First-principles data

Task: estimate the r2SCAN + SOC result for InCuSiTe₄ (I4̄) (remark: The undoped crystal's own electrons and holes change the coefficient by 10 μV/K or more up to 10¹⁸ per cm³ at 900 K, and the second set's often at heavier doping and lower temperature too. Those values hang on the gap, and on giving electrons and holes the same relaxation time. r2SCAN usually makes a gap too narrow. HSE06 gives these bands a gap of 1.51 eV).
Answer: undoped carriers of each sign (600 K) 1.9e+15 per cm³ and undoped carriers of each sign (900 K) 1.6e+17 per cm³

Task: estimate the HSE06 + SOC result for NbBr₄ (C2/m).
Answer: undoped carriers of each sign (900 K) 2e+16 per cm³